First-principles data

CaP2SO9 [P21] by DD-r2SCANH => excess of the least direct gap over the band gap by DD-r2SCANH 0.00 eV
Li2AlON [P63mc] by DD-r2SCANH => excess of the least direct gap over the band gap by DD-r2SCANH 0.20 eV
LiAl3O(BO4)(BO3) [P21/m] by DD-r2SCANH => excess of the least direct gap over the band gap by DD-r2SCANH 0.00 eV
tetragonal ZrOS by DD-r2SCANH with spin-orbit coupling => excess of the least direct gap over the band gap by DD-r2SCANH 0.00 eV
CsBrF [I4/mmm] by DD-r2SCANH with spin-orbit coupling => excess of the least direct gap over the band gap by DD-r2SCANH 0.00 eV
RbAuF6 [R-3] by DD-r2SCANH with spin-orbit coupling => excess of the least direct gap over the band gap by DD-r2SCANH 0.02 eV
LiSi8BO18 [P1] by DD-r2SCANH => excess of the least direct gap over the band gap by DD-r2SCANH 0.02 eV
K2ZrBr2Cl4 [P4/mnc] by DD-r2SCANH with spin-orbit coupling => excess of the least direct gap over the band gap by DD-r2SCANH 0.00 eV
SrCa3O4 [R-3m] by DD-r2SCANH with spin-orbit coupling => excess of the least direct gap over the band gap by DD-r2SCANH 0.34 eV
TaS2Cl2 [P-1] by DD-r2SCANH with spin-orbit coupling => excess of the least direct gap over the band gap by DD-r2SCANH 0.09 eV
BePtF6 [R-3] by DD-r2SCANH with spin-orbit coupling => excess of the least direct gap over the band gap by DD-r2SCANH 0.00 eV
PoOI2 [P21/m] by DD-r2SCANH with spin-orbit coupling => excess of the least direct gap over the band gap by DD-r2SCANH 0.52 eV
Cs2CdO2 [I4/mmm] by DD-r2SCANH with spin-orbit coupling => excess of the least direct gap over the band gap by DD-r2SCANH 0.04 eV
1T-SiS2 [P-3m1] by DD-r2SCANH => excess of the least direct gap over the band gap by DD-r2SCANH 0.64 eV
LiAgO [I4/mmm] by DD-r2SCANH with spin-orbit coupling => excess of the least direct gap over the band gap by DD-r2SCANH 0.51 eV
TlPb2O2Cl3 [C2/m] by DD-r2SCANH with spin-orbit coupling => excess of the least direct gap over the band gap by DD-r2SCANH 0.31 eV
Ca3O2(OH)2 [R-3m] by DD-r2SCANH => excess of the least direct gap over the band gap by DD-r2SCANH 0.00 eV
LaYAl2O6 [P21/c] by DD-r2SCANH with spin-orbit coupling => excess of the least direct gap over the band gap by DD-r2SCANH 0.00 eV
pyrochlore La2Hf2O7 [Fd-3m] by DD-r2SCANH with spin-orbit coupling => excess of the least direct gap over the band gap by DD-r2SCANH 0.00 eV
Sr2TiGeO6 [Fm-3m] by DD-r2SCANH with spin-orbit coupling => excess of the least direct gap over the band gap by DD-r2SCANH 0.00 eV
KCl3 [Pnma] by DD-r2SCANH => excess of the least direct gap over the band gap by DD-r2SCANH 0.09 eV
YAlO3 [R-3c] by DD-r2SCANH with spin-orbit coupling => excess of the least direct gap over the band gap by DD-r2SCANH 0.05 eV